crystal, functional, remark, result
a single Sn adatom at an A step (with a square microfacet) of Ni(111), RPBE, the same calculation in r2SCAN+rVV10 missed its lab check on barriers, "Ed on the upper terrace (hop mechanism) 0.061 eV; energy barrier for hops parallel to the step, at its lower edge 0.237 eV; interlayer hopping barrier Ea, upper step edge → lower terrace 0.408 eV; Schwoebel barrier for hopping over the step edge (descent saddle less terrace saddle) 0.409 eV; exchange barrier for interlayer transport down the step, measured from the upper-edge site 0.512 eV; ES barrier for descent by exchange, E_saddle(step) − E_saddle(terrace) 0.514 eV"
a single Hf adatom at a close-packed step of V(110), RPBE, the same calculation in r2SCAN+rVV10 missed its lab check on barriers, "Ed on the upper terrace (hop mechanism) 0.125 eV; energy barrier for hops parallel to the step, at its lower edge 0.246 eV; Schwoebel barrier for hopping over the step edge (descent saddle less terrace saddle) 1.441 eV; ES barrier for descent by exchange, E_saddle(step) − E_saddle(terrace) 0.353 eV"
lone In adatom at a step of Ag(100) whose edge runs along a close-packed row, RPBE, the same calculation in r2SCAN+rVV10 missed its lab check on barriers, "Ed on the upper terrace (hop mechanism) 0.240 eV; energy barrier for hops parallel to the step, at its lower edge 0.158 eV; interlayer hopping barrier Ea, upper step edge → lower terrace 0.356 eV; Schwoebel barrier for hopping over the step edge (descent saddle less terrace saddle) 0.168 eV; exchange barrier for interlayer transport down the step, measured from the upper-edge site 0.292 eV; ES barrier for descent by exchange, E_saddle(step) − E_saddle(terrace) 0.103 eV"
isolated Zn adatom at the B-type step (triangular microfacet) on Cu(111), RPBE, the same calculation in r2SCAN+rVV10 missed its lab check on barriers, "Ed on the upper terrace (hop mechanism) 0.042 eV; energy barrier for hops parallel to the step, at its lower edge 0.240 eV; interlayer hopping barrier Ea, upper step edge → lower terrace 0.147 eV; Schwoebel barrier for hopping over the step edge (descent saddle less terrace saddle) 0.091 eV; exchange barrier for interlayer transport down the step, measured from the upper-edge site 0.220 eV; ES barrier for descent by exchange, E_saddle(step) − E_saddle(terrace) 0.164 eV"
lone Al adatom at a step of Au(100) whose edge runs along a close-packed row, r2SCAN+rVV10, this method missed its lab check on barriers, "Ed on the upper terrace (hop mechanism) 0.984 eV; energy barrier for hops parallel to the step, at its lower edge 0.656 eV; interlayer hopping barrier Ea, upper step edge → lower terrace 1.039 eV; Schwoebel barrier for hopping over the step edge (descent saddle less terrace saddle) 0.105 eV; exchange barrier for interlayer transport down the step, measured from the upper-edge site 0.410 eV; ES barrier for descent by exchange, E_saddle(step) − E_saddle(terrace) -0.524 eV"
a single Pt adatom at a B step (with a triangular microfacet) of Pd(111), RPBE, "the same calculation in r2SCAN+rVV10 missed its lab check on barriers; the adatom is metastable, as it's lower once it enters or rearranges the surface; the slab's magnetism may be an artefact", "Ed on the upper terrace (hop mechanism) 0.146 eV; energy barrier for hops parallel to the step, at its lower edge 0.563 eV; interlayer hopping barrier Ea, upper step edge → lower terrace 0.606 eV; Schwoebel barrier for hopping over the step edge (descent saddle less terrace saddle) 0.409 eV; exchange barrier for interlayer transport down the step, measured from the upper-edge site 0.197 eV; ES barrier for descent by exchange, E_saddle(step) − E_saddle(terrace) 0.000 eV"
isolated Cu adatom at the B-type step (triangular microfacet) on Mg(0001), RPBE, "the same calculation in r2SCAN+rVV10 missed its lab check on barriers; the adatom is metastable, as it's lower once it enters or rearranges the surface", "Ed on the upper terrace (hop mechanism) 0.035 eV; energy barrier for hops parallel to the step, at its lower edge 0.224 eV; interlayer hopping barrier Ea, upper step edge → lower terrace 0.248 eV; Schwoebel barrier for hopping over the step edge (descent saddle less terrace saddle) 0.107 eV; exchange barrier for interlayer transport down the step, measured from the upper-edge site 0.020 eV; ES barrier for descent by exchange, E_saddle(step) − E_saddle(terrace) -0.120 eV"
a single Mn adatom at an A step (with a square microfacet) of Ru(0001), RPBE, the same calculation in r2SCAN+rVV10 missed its lab check on barriers, "Ed on the upper terrace (hop mechanism) 0.139 eV; energy barrier for hops parallel to the step, at its lower edge 0.464 eV; interlayer hopping barrier Ea, upper step edge → lower terrace 0.383 eV; Schwoebel barrier for hopping over the step edge (descent saddle less terrace saddle) 0.423 eV; exchange barrier for interlayer transport down the step, measured from the upper-edge site 0.699 eV; ES barrier for descent by exchange, E_saddle(step) − E_saddle(terrace) 0.739 eV"
lone In adatom at a step of Rh(100) whose edge runs along a close-packed row, r2SCAN+rVV10, this method missed its lab check on barriers; the program warned about an electronic state; the slab's magnetism may be an artefact, "Ed on the upper terrace (hop mechanism) 0.560 eV; energy barrier for hops parallel to the step, at its lower edge 0.410 eV; interlayer hopping barrier Ea, upper step edge → lower terrace 0.816 eV; Schwoebel barrier for hopping over the step edge (descent saddle less terrace saddle) 0.350 eV"
Zr monomer at an A step (square microfacet) on Re(0001), DFT (PBEsol), the same calculation in r2SCAN+rVV10 missed its lab check on barriers, "Ed on the upper terrace (hop mechanism) 0.131 eV; energy barrier for hops parallel to the step, at its lower edge 0.175 eV; interlayer hopping barrier Ea, upper step edge → lower terrace 0.794 eV; Schwoebel barrier for hopping over the step edge (descent saddle less terrace saddle) 0.831 eV; exchange barrier for interlayer transport down the step, measured from the upper-edge site 0.864 eV; ES barrier for descent by exchange, E_saddle(step) − E_saddle(terrace) 0.901 eV"
isolated Pd adatom at the B-type step (triangular microfacet) on Ir(111), DFT (PBEsol), the same calculation in r2SCAN+rVV10 missed its lab check on barriers, "Ed on the upper terrace (hop mechanism) 0.212 eV; energy barrier for hops parallel to the step, at its lower edge 0.699 eV; interlayer hopping barrier Ea, upper step edge → lower terrace 0.547 eV; Schwoebel barrier for hopping over the step edge (descent saddle less terrace saddle) 0.259 eV"
lone Ru adatom at a step of Pt(100) whose edge runs along a close-packed row, RPBE, the same calculation in r2SCAN+rVV10 missed its lab check on barriers, "Ed on the upper terrace (hop mechanism) 1.121 eV; energy barrier for hops parallel to the step, at its lower edge 0.799 eV; interlayer hopping barrier Ea, upper step edge → lower terrace 1.142 eV; Schwoebel barrier for hopping over the step edge (descent saddle less terrace saddle) 0.090 eV; exchange barrier for interlayer transport down the step, measured from the upper-edge site 0.438 eV; ES barrier for descent by exchange, E_saddle(step) − E_saddle(terrace) -0.614 eV"